First-principles data

* FeIr₃Pd₃ in Cm: PBEsol (remark: not the ground state) magnetic moment per atom 0.48 μB/atom
* FeNi₅ in Cmmm: r²SCAN magnetic moment per atom 1.08 μB/atom
* Eu₄MgSr in P4/mmm, in the unit cell of SrCa₄Mg: PBEsol magnetic moment per atom 5.02 μB/atom
* CoFe₃Mn₂ in C2/m: HSE06 (remark: doubtful: the run may have ended in a false, metastable or unconverged electronic or spin state) magnetic moment per atom 1.86 μB/atom
* Cu3MnSe2S2 in Cmm2: PBEsol magnetic moment per atom 0.25 μB/atom
* BrCl₃CuFe in P1: r²SCAN magnetic moment per atom 0.00 μB/atom
* Co₅Cu₂Ru in Immm, under +4.5% shear between [001] and [100]: LDA (VWN) magnetic moment per atom 0.98 μB/atom
* Cd₂Fe₃Ti in P4/mmm, in the unit cell of TiFe₃Al₂: r²SCAN (remark: doubtful) magnetic moment per atom 0.85 μB/atom
* B₄UW in Cmmm, (001) in-plane biaxial strain of +3%, no out-of-plane cell relaxation: HSE06 (remark: doubtful) magnetic moment per atom 0.29 μB/atom
* CrPtTi₂ in Ama2: PBEsol (remark: not the ground state) magnetic moment per atom 0.20 μB/atom
* CuTiV in Cmmm, in the unit cell of HfTiCu: optB88-vdW magnetic moment per atom 0.30 μB/atom
* Co₆TaTi₅ in Cmmm: BEEF-vdW magnetic moment per atom 0.52 μB/atom